Relaxed structures from a DFT study of interstitial H near the interface of amorphous Al2O3 on bixbyite In2O3(001)

They can include metastable forms and reference structures, such as a clean host or a free molecule. Learned potentials proposed many of the starting structures, and made any amorphous part.

A periodic cell (Al44HIn48O138, net moment 1 μB), relaxed in r2SCAN:
231
Lattice="10.1571 0 0 0 10.1571 0 0 0 26.5713" pbc="T T T"
O 6.469 4.094 0.04
O 9.628 3.087 0.094
O 1.93 4.503 0.215
O 3.899 9.467 0.31
In 2.709 7.746 0.922
In 0.293 9.73 0.987
In 7.729 2.796 1.103
In 0.092 4.965 1.09
In 7.612 7.776 1.131
In 5.29 0.563 1.237
In 2.732 2.807 1.21
In 5.339 5.477 1.248
H 9.891 2.025 1.31
O 9.653 1.332 1.989
O 1.19 6.451 2.126
O 6.301 9.095 2.139
O 4.226 4.037 2.2
O 4.005 6.793 2.333
O 1.764 9.141 2.382
O 3.68 1.348 2.522
O 8.728 4.108 2.468
O 6.811 6.351 2.5
O 9.08 8.775 2.45
O 6.55 1.737 2.607
O 1.377 3.662 2.652
In 2.664 5.262 3.329
In 7.772 0.096 3.376
In 0.482 7.78 3.65
In 5.505 7.754 3.688
In 4.915 2.687 3.768
In 10.028 2.752 3.768
In 2.672 0.159 3.978
In 7.785 5.24 4.061
O 8.767 1.287 4.79
O 1.372 1.716 4.839
O 6.449 3.679 4.812
O 9.096 6.832 4.779
O 3.992 8.73 4.756
O 3.661 4.143 4.896
O 1.721 6.369 4.876
O 6.767 9.184 4.879
O 6.316 6.436 5.228
O 1.25 9.125 5.187
O 4.105 1.339 5.263
O 9.198 4.06 5.271
In 0.163 0.492 6.225
In 2.699 2.706 6.245
In 7.764 2.699 6.231
In 5.218 4.906 6.25
In 0.16 5.609 6.236
In 2.668 7.786 6.223
In 7.748 7.776 6.231
In 5.21 9.97 6.232
O 6.336 1.367 7.178
O 1.267 4.054 7.199
O 4.096 6.447 7.198
O 9.183 9.123 7.173
O 1.717 1.281 7.584
O 9.116 1.73 7.608
O 6.797 4.13 7.554
O 8.73 6.362 7.552
O 6.405 8.754 7.635
O 3.632 9.212 7.55
O 4.026 3.669 7.677
O 1.337 6.83 7.653
In 7.753 0.169 8.407
In 2.679 5.249 8.443
In 0.495 2.706 8.76
In 5.569 2.706 8.786
In 4.86 7.795 8.764
In 9.948 7.791 8.773
In 2.671 0.168 9.118
In 7.767 5.247 9.096
O 6.415 6.825 9.839
O 6.791 1.282 9.945
O 4.012 1.735 9.933
O 9.111 3.66 9.863
O 1.325 8.761 9.898
O 8.719 9.218 9.94
O 1.71 4.128 9.985
O 3.632 6.384 9.971
O 6.367 4.065 10.308
O 9.19 6.437 10.333
O 4.085 9.153 10.325
O 1.242 1.368 10.358
In 5.19 0.533 11.331
In 2.674 2.681 11.349
In 7.784 2.711 11.283
In 0.136 4.879 11.301
In 5.247 5.607 11.283
In 2.677 7.822 11.306
In 7.722 7.795 11.281
In 0.115 10.001 11.312
O 4.137 4.033 12.17
O 6.277 9.133 12.239
O 1.228 6.429 12.34
O 9.174 1.372 12.384
O 6.42 1.814 12.641
O 8.751 4.12 12.64
O 6.798 6.368 12.61
O 9.088 8.769 12.649
O 4.024 6.876 12.689
O 1.674 9.19 12.67
O 3.619 1.302 12.849
O 1.355 3.649 12.757
In 7.668 0.131 13.434
In 2.729 5.27 13.375
In 0.393 7.737 13.799
In 4.919 2.74 13.856
In 9.988 2.73 13.919
In 5.51 7.75 13.93
In 7.869 5.314 14.148
In 2.563 0.061 14.283
O 3.821 4.257 14.812
O 8.914 6.985 14.882
O 6.97 8.968 14.895
O 4.151 9.033 15.012
O 1.064 1.411 15.083
O 6.716 3.572 15.084
O 8.68 1.124 15.207
O 5.797 1.242 15.209
O 2.123 6.286 15.239
O 9.338 4.167 15.341
O 6.103 6.154 15.258
O 1.104 8.898 15.451
Al 7.251 2.002 15.783
Al 7.993 8.077 15.952
Al 4.778 0.132 16.091
Al 10.133 0.174 16.091
Al 6.023 4.742 16.248
O 3.346 1.163 16.275
Al 3.054 4.937 16.276
O 1.603 3.872 16.423
Al 1.677 7.324 16.648
Al 1.915 2.088 16.719
Al 0.059 4.783 16.718
O 9.133 9.062 16.929
O 4.631 4.092 17.116
O 0.123 6.513 17.205
O 7.458 4.875 17.388
O 7.059 7.603 17.362
O 0.627 1.078 17.527
O 7.306 2.057 17.553
O 2.865 6.136 17.626
O 5.575 9.893 17.588
O 1.469 8.513 18.02
O 9.764 3.941 18.315
Al 8.001 3.475 18.401
Al 7.586 6.316 18.397
Al 9.872 8.12 18.352
O 2.454 2.767 18.468
Al 4.172 3.194 18.547
Al 5.857 8.296 18.575
Al 6.524 0.808 18.706
O 4.149 7.996 18.989
Al 0.761 0.69 19.258
Al 1.094 3.576 19.343
Al 2.601 8.711 19.348
O 5.026 1.817 19.379
Al 3.38 6.225 19.377
O 6.21 6.589 19.406
O 8.899 6.942 19.445
O 4.287 4.561 19.646
O 6.822 9.403 19.599
O 9.748 9.519 19.609
O 6.936 3.902 19.717
O 2.464 0.264 19.758
O 7.734 1.441 20.037
O 0.306 2.175 20.154
O 1.881 4.855 20.262
O 2.109 7.31 20.285
Al 5.942 5.3 20.589
Al 8.241 9.816 20.65
Al 3.934 1.01 20.756
Al 6.478 2.554 20.898
O 4.289 6.252 21.21
Al 8.558 6.771 21.24
Al 3.679 4.245 21.407
Al 9.239 2.251 21.518
O 3.099 2.473 21.5
Al 1.652 6.157 21.619
O 5.539 1.206 21.722
O 7.308 5.66 21.737
O 5.439 3.932 21.779
O 7.896 8.357 21.794
O 3.739 9.489 21.76
O 9.164 0.525 22.004
O 10.043 6.109 21.987
O 7.746 2.93 22.097
Al 3.986 7.715 22.175
O 0.128 3.383 22.462
O 2.485 4.674 22.696
Al 1.807 2.854 22.776
O 2.396 7.343 22.843
O 1.488 0.97 22.929
Al 6.934 4.221 23.068
Al 2.935 0 23.18
Al 6.946 8.275 23.336
Al 0.004 0.066 23.374
Al 9.934 4.939 23.375
Al 5.743 1.171 23.462
O 5.218 7.729 23.473
O 0.11 8.564 23.932
O 6.905 10.004 23.988
O 4.115 0.921 24.102
O 6.174 2.712 24.155
O 8.429 4.633 24.184
O 6.112 5.37 24.154
O 7.948 7.333 24.418
O 0.819 5.885 24.54
Al 1.758 7.708 24.511
O 1.619 3.16 24.558
O 2.501 9.349 24.634
O 9.497 1.045 24.758
Al 4.823 6.362 24.855
Al 2.301 4.872 25.094
O 4.075 4.585 25.245
Al 7.466 5.763 25.267
Al 7.944 0.34 25.371
O 3.13 6.812 25.421
Al 9.455 7.716 25.352
Al 0.486 2.223 25.53
Al 5.242 3.298 25.514
Al 3.254 0.471 25.72
O 6.005 6.75 26.26
O 0.89 8.03 26.291
O 8.634 9.117 26.275
O 4.255 2.019 26.41
O 1.63 1.161 26.474
O 7.001 1.165 26.548
O 8.785 6.312 26.542

A periodic cell (Al44HIn48O138, charge +1), relaxed in r2SCAN:
231
Lattice="10.1571 0 0 0 10.1571 0 0 0 26.5713" pbc="T T T"
O 9.628 3.071 0.108
O 6.47 4.083 0.059
O 1.928 4.509 0.201
O 3.893 9.46 0.322
In 2.703 7.736 0.91
In 0.288 9.723 0.986
In 7.73 2.79 1.107
In 0.091 4.963 1.068
In 7.6 7.768 1.124
In 5.285 0.56 1.236
In 2.728 2.812 1.193
In 5.32 5.469 1.231
H 9.88 2.011 1.316
O 9.642 1.321 2.002
O 1.183 6.44 2.13
O 6.299 9.092 2.142
O 4.218 4.037 2.205
O 3.997 6.789 2.333
O 1.757 9.133 2.388
O 3.675 1.349 2.525
O 8.729 4.106 2.471
O 6.795 6.344 2.499
O 9.074 8.766 2.457
O 6.545 1.731 2.617
O 1.377 3.654 2.648
In 2.655 5.255 3.322
In 7.772 0.092 3.368
In 0.482 7.775 3.646
In 5.504 7.749 3.679
In 4.907 2.685 3.764
In 10.025 2.75 3.762
In 2.669 0.156 3.972
In 7.78 5.238 4.054
O 3.994 8.726 4.749
O 8.764 1.286 4.783
O 1.368 1.714 4.837
O 6.444 3.677 4.806
O 9.095 6.828 4.774
O 3.657 4.141 4.893
O 1.721 6.367 4.873
O 6.768 9.18 4.872
O 6.314 6.434 5.224
O 1.251 9.124 5.185
O 4.101 1.334 5.26
O 9.194 4.059 5.266
In 0.163 0.493 6.222
In 2.698 2.704 6.244
In 7.763 2.698 6.226
In 5.216 4.903 6.248
In 0.157 5.608 6.234
In 2.668 7.784 6.22
In 7.747 7.774 6.226
In 5.209 9.966 6.228
O 6.337 1.365 7.165
O 1.268 4.054 7.191
O 4.095 6.445 7.189
O 9.181 9.123 7.16
O 6.798 4.13 7.545
O 8.728 6.363 7.544
O 3.631 9.21 7.541
O 1.717 1.28 7.578
O 9.118 1.732 7.597
O 1.333 6.829 7.643
O 6.403 8.753 7.625
O 4.028 3.667 7.668
In 7.753 0.169 8.403
In 2.679 5.249 8.441
In 0.497 2.706 8.76
In 5.571 2.707 8.785
In 4.859 7.795 8.764
In 9.948 7.792 8.772
In 2.672 0.169 9.117
In 7.768 5.249 9.096
O 6.418 6.828 9.83
O 6.792 1.286 9.931
O 4.012 1.736 9.922
O 9.111 3.661 9.853
O 1.328 8.762 9.887
O 8.723 9.218 9.928
O 1.709 4.128 9.974
O 3.632 6.387 9.96
O 1.244 1.368 10.349
O 6.367 4.068 10.298
O 9.193 6.435 10.322
O 4.086 9.155 10.314
In 5.189 0.536 11.331
In 2.677 2.683 11.348
In 7.786 2.715 11.282
In 0.138 4.881 11.303
In 5.25 5.61 11.285
In 2.679 7.824 11.307
In 7.725 7.796 11.283
In 0.119 10.002 11.314
O 4.136 4.037 12.162
O 6.282 9.137 12.227
O 1.232 6.433 12.333
O 9.175 1.375 12.374
O 6.418 1.819 12.627
O 8.753 4.123 12.634
O 6.803 6.368 12.603
O 9.094 8.769 12.641
O 1.355 3.652 12.747
O 4.028 6.878 12.68
O 1.68 9.195 12.662
O 3.622 1.306 12.838
In 7.669 0.136 13.433
In 2.731 5.274 13.379
In 0.401 7.74 13.803
In 4.923 2.744 13.855
In 9.99 2.732 13.922
In 5.512 7.75 13.933
In 7.876 5.316 14.152
In 2.564 0.069 14.285
O 3.831 4.264 14.809
O 8.921 6.988 14.878
O 6.976 8.965 14.884
O 4.157 9.043 15.004
O 1.067 1.418 15.081
O 6.722 3.575 15.076
O 8.684 1.129 15.198
O 5.806 1.244 15.193
O 2.13 6.293 15.238
O 9.349 4.172 15.34
O 6.109 6.154 15.253
O 1.111 8.907 15.446
Al 7.256 2.006 15.782
Al 7.999 8.08 15.947
Al 4.782 0.144 16.083
Al 10.138 0.178 16.092
Al 6.027 4.74 16.246
O 3.35 1.173 16.267
Al 3.067 4.944 16.279
O 1.614 3.882 16.426
Al 1.919 2.096 16.727
Al 0.066 4.782 16.726
Al 1.691 7.328 16.654
O 9.137 9.064 16.924
O 4.636 4.091 17.117
O 0.139 6.514 17.21
O 7.464 4.875 17.383
O 7.061 7.608 17.356
O 0.629 1.083 17.528
O 7.311 2.065 17.551
O 2.91 6.16 17.622
O 5.593 9.911 17.574
O 1.464 8.521 18.019
O 9.771 3.943 18.326
Al 9.867 8.117 18.348
Al 8.005 3.479 18.408
Al 7.566 6.314 18.394
O 2.45 2.771 18.477
Al 4.168 3.204 18.553
Al 5.867 8.322 18.556
Al 6.528 0.821 18.706
O 4.159 8.051 18.983
Al 0.752 0.689 19.26
O 5.023 1.825 19.384
Al 1.091 3.566 19.371
Al 3.502 6.292 19.355
O 6.165 6.577 19.375
O 8.878 6.941 19.442
Al 2.587 8.716 19.351
O 4.269 4.575 19.65
O 6.825 9.41 19.595
O 9.744 9.513 19.613
O 6.929 3.911 19.716
O 2.453 0.264 19.77
O 7.729 1.449 20.038
O 0.293 2.164 20.166
O 2.133 7.27 20.25
O 1.864 4.775 20.377
Al 5.935 5.301 20.596
Al 8.237 9.822 20.651
Al 3.932 1.01 20.759
Al 6.471 2.559 20.898
O 4.313 6.279 21.205
Al 8.554 6.776 21.239
Al 3.644 4.239 21.407
Al 9.238 2.254 21.533
O 3.096 2.46 21.52
Al 1.649 6.158 21.604
O 5.538 1.204 21.726
O 7.3 5.67 21.739
O 5.425 3.936 21.779
O 7.89 8.361 21.797
O 3.736 9.489 21.768
O 9.151 0.527 22.015
O 10.04 6.118 21.987
O 7.741 2.94 22.097
Al 3.991 7.721 22.184
O 0.131 3.38 22.489
Al 1.81 2.844 22.796
O 2.525 4.663 22.783
O 2.391 7.341 22.829
O 1.478 0.963 22.94
Al 6.922 4.224 23.066
Al 2.93 0.002 23.184
Al 6.944 8.275 23.338
Al 10.152 0.06 23.376
Al 9.926 4.946 23.372
Al 5.738 1.169 23.464
O 5.216 7.73 23.49
O 0.108 8.558 23.94
O 6.898 10.002 23.998
O 4.112 0.916 24.114
O 6.171 2.708 24.162
O 8.423 4.635 24.185
O 6.104 5.366 24.165
O 7.945 7.335 24.427
O 0.81 5.886 24.547
Al 1.756 7.701 24.5
O 1.632 3.128 24.583
O 2.498 9.343 24.638
O 9.492 1.03 24.773
Al 4.823 6.371 24.86
Al 2.311 4.853 25.057
O 4.089 4.595 25.311
Al 7.467 5.763 25.263
Al 7.938 0.331 25.378
O 3.13 6.82 25.418
Al 9.457 7.708 25.354
Al 0.482 2.205 25.537
Al 5.247 3.293 25.524
Al 3.25 0.459 25.723
O 6.01 6.755 26.272
O 0.886 8.029 26.304
O 8.631 9.107 26.288
O 4.255 2.01 26.42
O 1.623 1.146 26.496
O 7.003 1.153 26.567
O 8.783 6.305 26.55

A periodic cell (Al44HIn48O138, charge -1), relaxed in r2SCAN:
231
Lattice="10.1571 0 0 0 10.1571 0 0 0 26.5713" pbc="T T T"
O 6.552 4.089 0.06
O 1.935 4.51 0.198
O 3.874 9.456 0.328
In 7.865 2.736 1.143
In 0.105 4.95 1.106
In 2.714 7.814 1.072
In 2.716 2.83 1.234
In 7.615 7.786 1.174
In 0.163 9.964 1.235
In 5.275 0.585 1.281
In 5.372 5.451 1.266
O 1.213 6.505 2.092
O 6.301 9.121 2.146
O 9.266 1.334 2.157
O 4.216 4.046 2.21
O 4.032 6.796 2.366
O 1.722 9.217 2.434
O 3.644 1.363 2.537
O 8.741 4.184 2.48
O 6.81 6.365 2.519
O 9.065 8.716 2.498
O 6.488 1.781 2.621
O 1.361 3.693 2.66
In 2.671 5.272 3.347
In 7.785 0.175 3.394
In 9.983 2.737 3.737
In 0.474 7.783 3.689
In 5.524 7.783 3.714
In 4.915 2.709 3.788
In 2.671 0.195 4.037
In 7.79 5.255 4.085
O 1.353 1.746 4.846
O 6.448 3.704 4.844
O 9.1 6.84 4.819
O 3.993 8.753 4.773
O 8.743 1.306 4.906
O 3.66 4.165 4.915
O 1.72 6.383 4.881
O 6.778 9.217 4.887
O 1.245 9.14 5.226
O 4.102 1.368 5.291
O 9.207 4.067 5.281
O 6.325 6.463 5.253
In 2.672 7.805 6.24
In 7.758 7.803 6.246
In 5.223 9.997 6.246
In 0.154 0.52 6.253
In 2.689 2.735 6.257
In 7.775 2.725 6.268
In 5.224 4.929 6.266
In 0.159 5.612 6.254
O 6.333 1.39 7.213
O 1.268 4.073 7.235
O 4.101 6.467 7.218
O 9.189 9.141 7.208
O 1.721 1.304 7.603
O 6.798 4.154 7.586
O 8.739 6.381 7.579
O 3.644 9.232 7.569
O 9.116 1.753 7.674
O 4.026 3.691 7.697
O 1.347 6.842 7.672
O 6.416 8.775 7.655
In 7.759 0.187 8.428
In 2.687 5.267 8.461
In 0.504 2.724 8.787
In 5.572 2.728 8.8
In 4.871 7.813 8.772
In 9.959 7.808 8.784
In 2.682 0.189 9.126
In 7.779 5.268 9.114
O 9.127 3.691 9.896
O 6.426 6.844 9.861
O 1.336 8.779 9.918
O 6.801 1.3 9.97
O 4.021 1.757 9.962
O 1.726 4.149 10.024
O 3.646 6.396 9.996
O 8.727 9.238 9.972
O 6.377 4.08 10.339
O 4.094 9.169 10.343
O 1.256 1.387 10.388
O 9.206 6.46 10.363
In 5.209 0.545 11.33
In 7.804 2.728 11.289
In 0.157 4.906 11.321
In 5.262 5.627 11.295
In 2.688 7.837 11.313
In 7.737 7.808 11.294
In 0.125 10.013 11.32
In 2.683 2.699 11.369
O 4.149 4.053 12.21
O 6.287 9.145 12.254
O 9.197 1.389 12.407
O 1.251 6.445 12.368
O 6.443 1.825 12.646
O 6.817 6.379 12.632
O 8.783 4.132 12.667
O 4.035 6.899 12.711
O 9.099 8.782 12.681
O 1.683 9.203 12.691
O 1.4 3.672 12.819
O 3.631 1.329 12.882
In 7.685 0.148 13.432
In 2.761 5.296 13.409
In 4.948 2.771 13.834
In 0.408 7.749 13.813
In 10.008 2.742 13.93
In 5.526 7.77 13.929
In 7.901 5.327 14.166
In 2.567 0.081 14.286
O 4 4.406 14.867
O 8.945 6.987 14.92
O 6.973 8.996 14.898
O 4.157 9.056 15.03
O 1.07 1.42 15.117
O 6.741 3.586 15.062
O 8.688 1.125 15.227
O 5.801 1.285 15.199
O 6.169 6.21 15.287
O 2.098 6.273 15.264
O 9.37 4.166 15.372
O 1.128 8.904 15.476
Al 7.264 2.018 15.784
Al 7.978 8.075 15.937
Al 4.782 0.181 16.069
Al 10.13 0.17 16.103
Al 5.937 4.734 16.17
O 3.353 1.189 16.305
Al 3.096 4.976 16.307
O 1.662 3.893 16.46
Al 0.1 4.788 16.735
Al 1.719 7.36 16.659
Al 1.908 2.083 16.751
O 9.127 9.042 16.924
O 4.631 4.061 17.168
O 7.41 4.873 17.347
O 0.193 6.503 17.26
O 7.035 7.647 17.363
O 0.607 1.067 17.548
O 5.632 9.975 17.539
O 7.321 2.071 17.558
O 3.066 6.259 17.582
O 1.43 8.535 18.036
O 9.752 3.929 18.313
Al 9.833 8.071 18.332
Al 7.979 3.513 18.372
Al 7.435 6.295 18.359
O 2.418 2.72 18.504
Al 5.852 8.419 18.48
Al 4.129 3.175 18.578
Al 6.534 0.847 18.715
O 4.18 8.211 18.981
O 5.928 6.467 19.217
Al 0.718 0.635 19.27
Al 3.803 6.387 19.287
O 5 1.801 19.405
Al 1.038 3.5 19.372
O 8.753 6.912 19.412
Al 2.556 8.686 19.357
O 6.807 9.403 19.588
O 9.709 9.456 19.629
O 6.899 3.888 19.7
O 4.194 4.545 19.684
O 2.404 0.224 19.811
O 7.701 1.421 20.065
O 2.224 7.151 20.145
O 0.238 2.109 20.165
O 1.759 4.639 20.442
Al 5.905 5.261 20.598
Al 8.209 9.806 20.663
Al 3.913 0.962 20.782
Al 6.45 2.538 20.91
O 4.419 6.329 21.179
Al 8.531 6.769 21.227
Al 3.605 4.158 21.399
O 3.079 2.398 21.544
Al 1.64 6.101 21.49
Al 9.222 2.234 21.555
O 5.522 1.183 21.744
O 7.278 5.663 21.675
O 5.402 3.907 21.771
O 7.857 8.349 21.793
O 3.719 9.476 21.785
O 10.034 6.117 21.944
O 9.132 0.503 22.028
O 7.727 2.94 22.093
Al 4.021 7.713 22.166
O 0.122 3.352 22.51
O 2.37 7.328 22.679
Al 1.804 2.822 22.823
O 2.56 4.636 22.782
O 1.461 0.926 22.957
Al 6.9 4.209 23.08
Al 2.897 10.111 23.212
Al 6.908 8.291 23.347
Al 10.125 0.057 23.403
Al 9.92 4.942 23.351
Al 5.705 1.16 23.487
O 5.19 7.756 23.501
O 0.107 8.531 23.954
O 6.889 10.015 23.992
O 4.084 0.851 24.135
O 8.406 4.668 24.14
O 6.104 5.394 24.124
O 6.134 2.714 24.152
Al 1.758 7.534 24.318
O 7.913 7.354 24.412
O 0.834 5.871 24.488
O 1.661 3.103 24.593
O 2.438 9.264 24.657
O 9.477 1.044 24.773
Al 4.818 6.328 24.881
Al 2.362 4.832 25.078
Al 7.455 5.76 25.28
O 3.089 6.737 25.285
Al 7.905 0.373 25.393
O 4.141 4.559 25.359
Al 9.37 7.777 25.367
Al 0.464 2.238 25.576
Al 5.302 3.254 25.603
Al 3.24 0.478 25.759
H 1.282 8.942 25.797
O 6.001 6.734 26.262
O 0.879 8.222 26.348
O 8.599 9.161 26.298
O 4.229 1.995 26.426
O 1.588 1.13 26.499
O 6.925 1.22 26.514
O 8.82 6.379 26.514
O 9.589 3.213 26.556

A periodic cell (Al44HIn48O138, charge -1), relaxed in r2SCAN:
231
Lattice="10.1571 0 0 0 10.1571 0 0 0 26.5713" pbc="T T T"
O 6.607 4.1 0.075
O 1.94 4.514 0.163
O 3.869 9.481 0.192
In 2.614 7.745 0.952
In 0.101 4.955 1.069
In 0.192 9.841 1.114
In 7.878 2.705 1.159
In 5.336 5.444 1.231
In 7.609 7.732 1.175
In 5.272 0.54 1.274
In 2.719 2.878 1.26
O 9.303 1.257 2.095
O 1.188 6.451 2.127
O 6.299 9.086 2.12
O 4.23 4.045 2.236
O 3.994 6.808 2.283
O 1.732 9.166 2.378
O 3.643 1.343 2.501
O 8.753 4.155 2.478
O 6.777 6.327 2.518
O 9.072 8.662 2.466
O 6.495 1.741 2.612
O 1.365 3.689 2.662
In 7.821 0.133 3.357
In 2.671 5.282 3.35
In 9.986 2.703 3.704
In 0.476 7.764 3.675
In 5.505 7.757 3.687
In 4.927 2.686 3.781
In 2.663 0.169 3.993
In 7.794 5.234 4.073
O 1.36 1.728 4.823
O 6.453 3.687 4.835
O 9.1 6.821 4.808
O 3.99 8.737 4.751
O 8.749 1.287 4.875
O 3.663 4.154 4.908
O 1.726 6.377 4.892
O 6.781 9.197 4.853
O 6.321 6.449 5.239
O 1.246 9.131 5.196
O 4.099 1.348 5.262
O 9.218 4.046 5.266
In 0.16 0.512 6.234
In 2.691 2.723 6.239
In 7.784 2.713 6.25
In 0.159 5.598 6.246
In 2.673 7.802 6.235
In 7.758 7.793 6.225
In 5.23 9.986 6.218
In 5.227 4.919 6.257
O 6.335 1.382 7.195
O 1.276 4.066 7.229
O 4.106 6.462 7.213
O 9.192 9.134 7.189
O 1.724 1.298 7.589
O 6.806 4.146 7.577
O 8.741 6.378 7.569
O 6.42 8.77 7.633
O 3.65 9.231 7.553
O 9.122 1.747 7.658
O 4.029 3.68 7.687
O 1.35 6.836 7.667
In 7.761 0.183 8.41
In 2.695 5.263 8.454
In 0.508 2.723 8.776
In 5.581 2.726 8.788
In 4.877 7.813 8.758
In 9.963 7.808 8.771
In 2.692 0.194 9.114
In 7.784 5.267 9.105
O 9.137 3.696 9.892
O 6.432 6.848 9.852
O 1.341 8.785 9.906
O 6.812 1.304 9.958
O 4.028 1.766 9.963
O 1.733 4.153 10.025
O 3.653 6.396 9.994
O 8.731 9.24 9.957
O 6.381 4.083 10.337
O 4.103 9.174 10.331
O 1.267 1.396 10.378
O 9.213 6.464 10.357
In 5.219 0.551 11.318
In 7.815 2.736 11.284
In 0.168 4.916 11.319
In 5.271 5.636 11.292
In 2.693 7.843 11.302
In 7.741 7.814 11.282
In 0.129 10.024 11.301
In 2.689 2.711 11.369
O 4.156 4.07 12.229
O 6.293 9.155 12.249
O 9.213 1.402 12.405
O 1.262 6.454 12.373
O 6.454 1.831 12.64
O 6.824 6.389 12.63
O 8.8 4.143 12.674
O 4.042 6.92 12.713
O 9.1 8.796 12.665
O 1.685 9.217 12.678
O 1.422 3.687 12.837
O 3.638 1.348 12.888
In 7.698 0.163 13.422
In 2.779 5.317 13.425
In 4.965 2.789 13.823
In 0.404 7.769 13.795
In 10.02 2.758 13.937
In 5.531 7.798 13.922
In 7.916 5.343 14.169
In 2.561 0.097 14.273
O 4.074 4.472 14.901
O 8.957 7.003 14.922
O 6.978 9.021 14.892
O 6.749 3.613 15.049
O 4.154 9.1 15.037
O 1.084 1.435 15.132
O 8.695 1.147 15.223
O 5.801 1.325 15.21
O 2.117 6.287 15.276
O 6.202 6.255 15.292
O 9.375 4.169 15.401
O 1.121 8.919 15.463
Al 7.277 2.05 15.782
Al 7.965 8.081 15.931
Al 4.77 0.23 16.076
Al 10.129 0.189 16.106
Al 5.893 4.756 16.126
Al 3.104 5.002 16.328
O 3.36 1.24 16.371
O 1.673 3.915 16.461
Al 1.708 7.385 16.648
Al 1.9 2.116 16.775
Al 0.108 4.805 16.758
O 9.115 9.06 16.919
O 4.63 4.095 17.199
O 7.403 4.891 17.34
O 0.196 6.526 17.271
O 7.02 7.67 17.365
O 5.638 10.01 17.532
O 0.592 1.101 17.559
O 7.346 2.095 17.558
O 3.056 6.278 17.607
O 1.419 8.577 18.006
Al 9.82 8.101 18.325
Al 7.987 3.548 18.372
O 9.775 3.983 18.371
Al 7.401 6.309 18.352
Al 5.848 8.462 18.463
O 2.396 2.789 18.55
Al 4.122 3.199 18.599
Al 6.547 0.874 18.706
O 4.183 8.239 18.971
O 5.889 6.464 19.214
Al 0.709 0.675 19.28
Al 3.83 6.411 19.292
Al 2.561 8.733 19.304
O 5 1.813 19.402
O 8.721 6.94 19.408
Al 1.057 3.56 19.467
O 6.807 9.422 19.579
O 9.708 9.482 19.633
O 6.894 3.899 19.698
O 4.17 4.55 19.727
O 2.405 0.255 19.795
O 7.695 1.43 20.065
O 2.191 7.219 20.105
O 0.246 2.144 20.201
O 1.78 4.672 20.636
Al 5.877 5.249 20.591
Al 8.198 9.833 20.664
Al 3.928 0.974 20.752
Al 6.469 2.547 20.914
O 4.383 6.33 21.196
Al 8.468 6.801 21.216
Al 1.526 6.272 21.417
O 3.066 2.362 21.546
Al 3.601 4.17 21.486
Al 9.26 2.252 21.604
O 7.233 5.688 21.672
O 5.527 1.188 21.752
O 5.416 3.898 21.776
O 7.827 8.379 21.799
O 3.727 9.455 21.762
O 9.969 6.137 21.923
O 9.133 0.52 22.034
O 7.757 2.971 22.086
Al 3.975 7.685 22.211
O 0.185 3.337 22.57
O 2.322 7.249 22.72
Al 1.871 2.773 22.914
O 1.465 0.866 23.026
Al 6.894 4.226 23.07
O 2.79 4.415 23.055
Al 2.949 10.151 23.155
Al 9.911 4.934 23.334
Al 10.098 0.036 23.413
Al 6.901 8.291 23.367
Al 5.707 1.18 23.496
O 5.17 7.77 23.529
O 0.124 8.532 23.928
O 6.865 10.018 24.006
O 4.062 0.903 24.148
O 8.397 4.677 24.117
O 6.102 5.4 24.125
O 6.142 2.73 24.152
O 0.88 5.754 24.442
O 7.936 7.371 24.423
Al 1.656 7.476 24.447
O 2.643 9.123 24.555
O 1.703 2.959 24.681
O 9.448 1.028 24.779
Al 4.835 6.31 24.915
Al 2.417 4.715 25.006
H 3.454 8.753 24.964
Al 7.469 5.763 25.28
O 3.138 6.766 25.299
Al 7.886 0.359 25.408
Al 9.409 7.786 25.412
O 4.202 4.589 25.5
Al 0.432 2.193 25.612
Al 5.367 3.27 25.634
Al 3.239 0.675 25.817
O 0.896 7.979 26.221
O 6.024 6.748 26.263
O 8.604 9.16 26.315
O 1.574 1.089 26.506
O 6.889 1.228 26.496
O 4.246 2.059 26.455
O 8.793 6.34 26.515
O 9.574 3.209 26.55
